[LDA on PBEsol geometries] titanium trialuminide [No. 139], randomly distributed O interstitials, 3.1 point defects per 100 sites of the D0₂₂ lattice: g(E_F), electronic density of states per atom at the Fermi level = 0.46 states/(eV atom)
[RPBE] cobalt [No. 194], one oxygen atom captured by a single vacancy, ferromagnetic, O with 5 Co neighbors: nearest O–Co separation = 1.90 Å, off-center displacement of O from the vacancy at the nearest ideal Co site = 1.49 Å
[HISS] an O vacancy near the interface of amorphous HfO2 on amorphous InGaZn4O7, 0.2 Å into the amorphous HfO2 from interface 1, total charge 0, reaction: the O vacancy + H2 → 2 H on its cations (remark: one path at one site in one model; not checked against measurements): relative energy of the initial state (zero: separated neutral site and H₂ gas molecule) = 0.52 eV, E_FS − E(site⁰) − E(H₂, gas) = -1.23 eV
[ωB97M-V/SMD//B3LYP-D4] first transition state in the aqueous cleavage of the Ge-O bond of GeCl2(OH)-OGeH3 (a cluster model of GeO2) by H2O2 (keeping its O-O bond), 3 further explicit waters, etchant at 1 mol/L, associative path; at this point: Ge-O forms and H transfer: Ge(central)–O(leaving) Wiberg index = 0.73, intrinsic atomic orbital partial charge on the central germanium atom = 1.42 e, leaving-oxygen IAO charge = -0.90 e, forming-bond Ge–O Wiberg index = 0.35